Calculated properties

## trigonal Mg4Ta2S9 in P-3c1, no. 165
PBEsol results
B_0: 75 GPa

## trigonal AlGa2P3 in P3m1, no. 156, with the lattice vectors of AlGa2As3
PBEsol results
B_0: 48 GPa

## trigonal YGa2N3 in P-3m1, no. 164
PBE results
B_0: 176 GPa

## orthorhombic RuCo2PdSi8 in Pmmm, no. 47
MACE-MPA-0 (machine-learned potential) results
B_0: 163 GPa

## rhombohedral InGaAl2O6 in R3, no. 146
PBEsol results
B_0: 208 GPa

## fcc palladium
PBE results
B_0: 173 GPa
measured: bulk modulus = 189 GPa (fcc, 293 K, adiabatic)

## InGa2Sb3 in P3m1
LDA results
B_0: 51 GPa

## LuIn2GaO6 in P-6m2
PBE results
B_0: 148 GPa